At the DFT-PBEsol level, W2Al in P-3m1 shows a Debye temperature Θ_D from the average sound velocity of 354.9 K.
According to DFT-PBEsol, monoclinic In2TlAu3Ba in Pm has a Debye temperature Θ_D from the average sound velocity of 160.3 K.
According to DFT-HSE06, Ba2TiSnO6 in Fm-3m has a Debye temperature Θ_D from the average sound velocity of 561.5 K.
According to DFT-PBEsol, rhombohedral KClF6 in R-3 has a Debye temperature Θ_D from the average sound velocity of 227.4 K.